Simulation summary

Calculations on tetragonal PtSe(110) in P4₂/m (slab thickness = 11.9 Å) with DFT (r2SCAN) yield a WF of 4.83 eV.
With DFT (PBEsol), we obtain for the (101) surface of Ta4NiP in P4/mcc (7.6 Å film) a WF of 4.30 eV.
With hybrid DFT (HSE06), we obtain for monoclinic NbMoAl₆(010) in C2/m (slab thickness = 5.8 Å) a WF of 4.35 eV.
Calculations on monoclinic Ca₃Hf₂TaN₆(100) in C2/m (slab thickness = 20.8 Å) with DFT (r2SCAN) (remark: doubtful) yield a WF of 1.66 eV.
With vdW-DF3-opt2, we obtain for tetragonal BaRh₂Zn₂(100) in I4/mmm (slab thickness = 11.2 Å) a WF of 3.86 eV.
With hybrid DFT (HSE06), we obtain for orthorhombic Ta₅Mo(010) in Cmmm (slab thickness = 13.8 Å) a WF of 4.93 eV.
Calculations on tetragonal TaCu(001) in P4/nmm (slab thickness = 15.1 Å) with vdW-DF3-opt1 yield a WF of 5.34 eV.
Calculations on monoclinic ZrTiMo₂C₄(010) in C2/m (slab thickness = 6.2 Å) with DFT (r2SCAN) yield a WF of 3.78 eV.
Calculations on the (001) surface of CoPt5Ni6 in Immm (11.2 Å film) with DFT (PBEsol) yield a WF of 5.36 eV.
With WC, we obtain for tetragonal AuCu₂(110) in I4/mmm (slab thickness = 6.5 Å) a WF of 5.08 eV.
With DFT (PBEsol), we obtain for the Cl_Se defect in a sheet of PtSe₂ (with 4.17% chlorine) a WF of 4.53 eV.
With AM05, we obtain for a film with its surfaces parallel to the (112̄0) planes of Mg₄PtPdGe₂ (with a thickness of about 9 Å) a WF of 3.78 eV.
With hybrid DFT (HSE06), we obtain for monoclinic Au₂CuSn₄(001) in C2/m (slab thickness = 11.7 Å) a WF of 4.33 eV.
Calculations on the (110) surface of YRhGe in Pnma (7.2 Å film) with DFT (r2SCAN) yield a WF of 3.66 eV.
Calculations on tetragonal LaIr₄B₄(001) in P4₂/n (slab thickness = 7.9 Å) with DFT (r2SCAN) yield a WF of 4.28 eV.
With DFT (PBEsol), we obtain for trigonal Ir₂BiO₆(112̄0) in P3̄1m (slab thickness = 7.9 Å) (remark: not the ground state; doubtful) a WF of 5.68 eV.
Calculations on a film with its surfaces parallel to the (110) planes of V₂MoMn (thickness ~8 Å, Co replacing the outermost Mn atoms) with optB86b-vdW yield a WF of 4.79 eV.
With hybrid DFT (HSE06), we obtain for tetragonal HfZrNb₂Sn₂(100) in I4mm (slab thickness = 8.0 Å) a WF of 4.27 eV.
Calculations on tetragonal BaZnBiSb(100) in I4/mmm (slab thickness = 6.8 Å) with DFT (PBEsol) yield a WF of 3.77 eV.
With hybrid DFT (HSE06), we obtain for orthorhombic IrPTe(010) in Pmn2₁ (slab thickness = 14.7 Å) (remark: doubtful) a WF of 4.88 eV.
Calculations on a film with its surfaces parallel to the (001) planes of BaRhIn₂ (thickness ~8 Å, Ga replacing the outermost In atoms) with hybrid DFT (HSE06) yield a WF of 3.56 eV.
With hybrid DFT (HSE06), we obtain for a film with its surfaces parallel to the (010) planes of NiAgSe₃ (around 12 Å in thickness, indices relative to the ordered structure's axes, outermost Se exchanged for S) (remark: doubtful) a WF of 5.78 eV.
Calculations on the (100) surface of SrMoNiP2 in I-4m2 (5.8 Å film) with DFT (PBEsol) yield a WF of 3.94 eV.
With HSEsol, we obtain for rock-salt AmP(110) (slab thickness = 6.0 Å) a WF of 3.39 eV.
Calculations on tetragonal LaCoIrGe₂(100) in I4̄m2 (slab thickness = 6.1 Å) with GAM yield a WF of 3.59 eV.
Calculations on the (10-10) surface of BaIrRh2In4 in R-3m (5.2 Å film) with DFT (PBEsol) yield a WF of 3.64 eV.
Calculations on hexagonal MoRu₇(112̄0) in P6̄m2 (slab thickness = 6.8 Å) with hybrid DFT (HSE06) yield a WF of 4.43 eV.
Calculations on a (10-11) film of Nb6Ni7 (about 8 Å thick, with Ta for the outermost Nb) with DFT (r2SCAN) yield a WF of 4.27 eV.
Calculations on tetragonal ScTiO(110) in P4/nmm (slab thickness = 8.9 Å) with DFT (r2SCAN) yield a WF of 3.16 eV.
With r2SCAN+D3(BJ), we obtain for a sheet of WReS4 in Cm (1 layer) a WF of 4.39 eV.
With hybrid DFT (HSE06), we obtain for hexagonal Y₂RhGa₃(101̄0) in P6₃/mmc (slab thickness = 14.2 Å) a WF of 3.10 eV.
With HSEsol, we obtain for orthorhombic MgRhIn₂(001) in Cmcm (slab thickness = 12.6 Å) a WF of 3.95 eV.